DFT results

hydrogen in palladium with a vacancy concentration of 10 ppm at +0.8 GPa and 250 °C was studied in VASP (PBEsol) (remark: positive pressure is hydrostatic tension), where its diffusion barrier equals 0.311 eV, its E_b of the trap equals 0.180 eV and its log10 of the apparent diffusivity in m²/s equals -9.480.